First-principles data

HgMg3Te2Se2 in Cmm2 by MACE-MPA-0 (machine-learned potential) => energy of formation -0.84 eV/atom
KGaSe2 in I-42d by r²SCAN => energy of formation -1.09 eV/atom